First-principles data

the gas-phase reaction YCp2Cl → YCp2 + Cl was studied in ωB97M(2)//PBE0-D3(BJ) (remark: not checked against measurements), where its bond-breaking enthalpy at 298 K equals 530.7 kJ/mol.
The point defect B_Si in alpha-quartz silica (lowest-energy configuration for each charge state) was studied in DD-r2SCAN (remark: the supercell may bias an open shell's anisotropy; not checked against measurements), where its lowest eigenvalue of the elastic dipole tensor in charge state 0 (positive for lattice expansion) equals -3.8 eV, its P_2 (q = 0), elastic dipole tensor eigenvalue with P_1 ≤ P_2 ≤ P_3 (positive for expansion) equals -2.8 eV and its maximum eigenvalue of the elastic dipole tensor P_ij for q = 0 (positive = expansive) equals 2.4 eV.